Compound  Space group  System  Functional  Remark  Result
ZrSn3S7Se  Pm, no. 6  -  HSE06+D3  doubtful  harmonic mean of the directional hole effective masses 0.492 m_0
Ba2CaAl2P4  C2/m, no. 12  -  TASK  -  harmonic mean of the directional hole effective masses 0.820 m_0
Y2Cu2O2SeS  Imma  -  DFT-HSE06  -  harmonic mean of the directional hole effective masses 0.667 m_0; mixing enthalpy with respect to P4/nmm YCuOSe and P4/nmm YCuOS 4.036 meV per atom
Zn2SnSiAs4  I-42m, no. 121  -  r²SCAN+D3(BJ)  -  harmonic mean of the directional hole effective masses 0.119 m_0
GeI2  R-3m  sheet, 1 layer  DFT (LDA)  -  harmonic mean of the directional hole effective masses 0.818 m_0
CuAlSeS  Cc, no. 9  -  PBEsol+D3(BJ)  -  harmonic mean of the directional hole effective masses 0.501 m_0
Cd6Te5Se  Cm  -  DFT (LDA)  -  harmonic mean of the directional hole effective masses 0.125 m_0
YGa4ScN6  C2/m  -  DFT-PBEsol  -  harmonic mean of the directional hole effective masses 0.410 m_0
Ga5N2P2As  Imm2  -  DFT (LDA)  doubtful: the gap is so narrow that the bands may be inverted  harmonic mean of the directional hole effective masses 0.128 m_0
Sn2ZnO3  Pmn2_1, no. 31  -  DFT-PBEsol  -  harmonic mean of the directional hole effective masses 0.462 m_0; median optical excitation energy 3.142 eV
magnesium zirconium trioxide  Pnma, no. 62  -  DFT-HSE06  -  harmonic mean of the directional hole effective masses 0.880 m_0
SrCaZnAs2  Cmc2_1, no. 36  -  DFT-PBEsol  -  harmonic mean of the directional hole effective masses 0.231 m_0; Hill-averaged shear modulus G_H 31.44 GPa; Young's modulus E in the Hill approximation 77.64 GPa; Poisson's ratio ν_H in the Hill approximation 0.235; longitudinal sound speed in the polycrystalline material 4.399 km s⁻¹
Cs2PdTe2  Pbam, no. 55  -  DFT-r2SCAN  -  harmonic mean of the directional hole effective masses 2.065 m_0; Hill-averaged shear modulus G_H 7.30 GPa; Young's modulus E in the Hill approximation 19.75 GPa; Poisson's ratio ν_H in the Hill approximation 0.353; longitudinal sound speed in the polycrystalline material 2.440 km s⁻¹; shear sound speed (polycrystalline) 1.162 km s⁻¹
Cd2Si2PAs3  C2, no. 5  -  DFT-PBEsol  -  harmonic mean of the directional hole effective masses 0.147 m_0; Hill-averaged shear modulus G_H 34.46 GPa; Young's modulus E in the Hill approximation 89.07 GPa; Poisson's ratio ν_H in the Hill approximation 0.292; longitudinal sound speed in the polycrystalline material 4.919 km s⁻¹; shear sound speed (polycrystalline) 2.665 km s⁻¹
SnSi3Ge4C8  Fmm2, no. 42  -  DFT-r2SCAN  -  harmonic mean of the directional hole effective masses 0.422 m_0; mixing enthalpy with respect to P-4m2 SiGeC2 and P-4m2 SnGeC2 13.97 meV per atom
ZrSOI2  P-1  -  DFT (LDA)  -  harmonic mean of the directional hole effective masses 1.381 m_0
RbHgTlCl6  P312, no. 149  -  DFT-PBEsol  doubtful  harmonic mean of the directional hole effective masses 3.966 m_0
MgCd4S5  R3m  -  DFT-r2SCAN  -  harmonic mean of the directional hole effective masses 0.456 m_0
CuTa2O6  Imm2  -  DFT-r2SCAN  doubtful  harmonic mean of the directional hole effective masses 3.087 m_0
BaZrNb2O8  P-3m1, no. 164  -  DFT-PBEsol  doubtful  harmonic mean of the directional hole effective masses 2.994 m_0
Sb2S2Te  R3m  sheet, 2 layers  DFT-r2SCAN  -  harmonic mean of the directional hole effective masses 0.714 m_0
MnSn4TeSe4  I4/m, no. 87  -  DFT-r2SCAN  -  harmonic mean of the directional hole effective masses 0.296 m_0; maximum site-projected spin moment 4.432 μ_B; mixing enthalpy with respect to I4 MnSn4Te5 and I4 MnSn4Se5 9.926 meV per atom
SrH2PbO2Br2  Cm, no. 8  -  TM  -  harmonic mean of the directional hole effective masses 1.793 m_0
PdPtOCl2  C2/c, no. 15  -  DFT-PBEsol  -  harmonic mean of the directional hole effective masses 1.655 m_0; mixing enthalpy with respect to I41/amd Pd2OCl2 and I41/amd Pt2OCl2 -3.280 meV per atom